Within r²SCAN+rVV10, a 2D sheet of Cu<sub>2</sub>Bi<sub>2</sub>O<sub>2</sub>SSe in P4mm, no. 99 (3 layers) is found to have a cleaving energy of 2.63 J m-2.

A 2D sheet of ordered InTe<sub>0.5</sub>Se<sub>0.5</sub> in P6<sub>3</sub>mc, no. 186 (2 layers) was studied in r²SCAN+D3(BJ), where its cleaving energy equals 0.25 J m-2.

Within vdW-DF-cx, a 2D sheet of SrTl<sub>2</sub>O<sub>2</sub> in R-3m, no. 166 (3 layers) is found to have a cleaving energy of 0.38 J m-2.

Within HSE06+D3, a freestanding sheet of HfZrTiS6 in Cm, no. 8 (thickness of 2 layers) is found to have a cleaving energy of 0.27 J m-2.

A 2D sheet of CoC<sub>4</sub>N<sub>2</sub>H<sub>4</sub>Cl<sub>2</sub> in Cmmm, no. 65 (2 layers) was studied in r²SCAN+rVV10 (remark: doubtful), where its cleaving energy equals 0.30 J m-2.

A 2D sheet of PbZnTe<sub>2</sub> in P3m1, no. 156 (1 layer) was studied in HSE06+D3, where its cleaving energy equals 0.19 J m-2.

Within PET-OMat-S+D3(BJ) (machine-learned potential), a 2D sheet of In<sub>2</sub>Ga<sub>2</sub>SSe<sub>3</sub> in Pm, no. 6 (1 layer) is found to have a cleaving energy of 0.29 J m-2.

A 2D sheet of Zr<sub>3</sub>Se<sub>4</sub>Te<sub>2</sub> in C2/m, no. 12 (2 layers) was studied in r²SCAN+D3(BJ), where its cleaving energy equals 0.36 J m-2.

A 2D sheet of VSnS<sub>2</sub>Se<sub>2</sub> in P2/m, no. 10 (1 layer) was studied in vdW-DF-C09, where its cleaving energy equals 0.45 J m-2.

Within r²SCAN+D3(BJ), a sheet of Sn2TeSe6 in C2/m (1 layer) is found to have a cleaving energy of 0.30 J m-2.

Within rVV10, a 2D sheet of NiTa<sub>2</sub>Se<sub>6</sub> in C2/m, no. 12 (2 layers) is found to have a cleaving energy of 0.44 J m-2.

Within r²SCAN+D3(BJ), a sheet of BiSbSe2Te in R3m (2 layers) is found to have a cleaving energy of 0.33 J m-2.